DFT results

1. hydroxylated (001) face of monoclinic-phase HfO2 bearing 7.6 bridging OH groups per square nanometer, F atom (bonded to Hf of the surface; F-surface Hf 1.99 Å) of reacted NF3 (split into NO (with O from the slab, on O) and 3 × F (on Hf)), surface concentration Γ = 0.95 nm⁻²: r²SCAN ΔSCF on r²SCAN+rVV10 geometries (remark: its lab check passed, but had no case like this; other products may be lower) EB(F 1s) (adsorbate-free surface E_vac = 0, calibrated to one experimental line) 689.10 eV